{"formula": "GaN", "case": "pair made of P replacing N and Mn replacing Ga, charge 0, spin 2, about C3v symmetry, nucleus: Ga with 4 N at 1.92 to 1.96 Å, 3.25 Å from the atom with the most spin, mean of 6 alike", "xc": "DD-PBE0 on HSE06 geometries", "CQ(⁶⁹Ga) [MHz]": -7.47, "N↑ − N↓ in the atom's Voronoi cell [electrons]": 0.011}